Simulation summary

CdSiN2 in I-4m2, No. 119 was studied in HISS, where its volume equals 19.1 Å³ per atom.

TlGa3Al2As6 in P3m1 was studied in r²SCAN, where its lowest optical phonon at the zone centre (negative if imaginary) equals 28.45 cm⁻¹.

Within r²SCAN, Zn2MnBa2As2O2 in I4/mmm, No. 139 is found to have a net moment of 0.54 μB per atom.

2H-WTe2 in P63/mmc (+2.4% biaxial strain in the (0001) plane, other dimensions held) was studied in evGW0@PBEsol, where its calculated band gap equals 0.91 eV. In experiments on WTe2 (1T'), the band gap is 0.06 eV (monolayer, film, epitaxial, approximate, spin-orbit gap, STS and ARPES).

chalcopyrite MgSiP2 in I-42d was studied in HSEsol, where its calculated band gap equals 1.91 eV. Measurements on it find a band gap of 2.03 eV (chalcopyrite).

Within LDA, SnGe5 in P3m1, No. 156 (at 3 GPa) is found to have a volume of 22.7 Å³ per atom.

NiPtCo2Cu2 in P4/mmm, No. 123 was studied in PBEsol+SOC, where its density of states within about 0.4 eV of the Fermi level equals 1.183 states/eV per atom, its largest spin moment on one atom equals 1.698 μB and its largest orbital moment on one atom, in size equals 0.099 μB.

KReCl6 in R-3 was studied in r2SCAN+D3(BJ)-ATM, where its density of states within about 0.2 eV of the Fermi level equals 0.480 states/eV per atom, its spin polarisation near the Fermi level equals 100 % and its largest spin moment on one atom equals 1.415 μB.

Zn5AlV2 in C222, No. 21 was studied in MACE-MPA-0 (machine-learned potential), where its elastic Debye temperature equals 319.3 K.

Within PBEsol+DMFT, Pd2Y2O5 in P42/m, No. 84 is found to have a largest lasting moment of a d shell in the paramagnet of 0.006 μB and a largest instantaneous moment of a d shell of 0.868 μB.

Hg4PbS3Se2 in C2/m, No. 12 (lattice fixed to that of PbCd4S3Se2) was studied in PBEsol, where its density of states within about 0.2 eV of the Fermi level equals 0.177 states/eV per atom.

Ta2CO in P3m1, No. 156 (lattice fixed to that of Ta2CN) was studied in r²SCAN, where its resistivity times mean free path, ρλ (along c) equals 86.52 10⁻¹⁶ Ω m².

Within SevenNet-0 (machine-learned potential), Tl2LaRbI6 in R3, No. 146 is found to have a volume of 52.9 Å³ per atom.

Within PET-OMat-S (machine-learned potential), Cu3PSe4 in P-43m, No. 215 (remark: without LO-TO splitting) is found to have a top optical phonon of 299 cm⁻¹.

hcp Al in P63/mmc, No. 194 (+1.6% axial strain along [0001] at fixed cross-section) was studied in r²SCAN (remark: doubtful), where its energy relative to the unstrained cell equals 3.084 meV/atom.

Rh2Mo in Cmcm, No. 63 was studied in r²SCAN, where its volume equals 14.2 Å³ per atom.